a-In–Ga–Zn–O with cation ratio In:Ga:Zn = 2:3:1, Zn atom (bonded to 4 O at 1.93 to 2.05 Å), sample 2, generated by quenching, no defect introduced
functional: LAK on r²SCAN geometries
remark: such values missed their lab check; a learned potential made the glass
⁶⁷Zn quadrupole coupling C_Q (eQV_zz/h): 23.1 MHz

bare Ru(0001) surface, reaction [C5H14NSi]* + SiH(NMe2)3 → NMe2* + [C5H14NSi]SiH(NMe2)2* (SiH(NMe2)3 = tris(dimethylamino)silane) at a full inhibitor layer of (dimethylamino)trimethylsilane (bound by SiMe3(NMe2) → SiC5H14N* + ½ H2; 1.9 per nm²), surface cell area 1.57 nm²
functional: optB88-vdW//r²SCAN+rVV10
remark: not checked against measurements; from a constrained structure, not a true saddle
transition-state energy relative to the separated reactants: 3.48 eV
activation energy E<sub>a</sub> referenced to the adsorbed state: 4.19 eV